Calculated properties

crystal & space group & method & V/N [Å^3/atom] \\
\hline
HfTiSi & I4/mmm & DFT (PBEsol) & 16.7 \\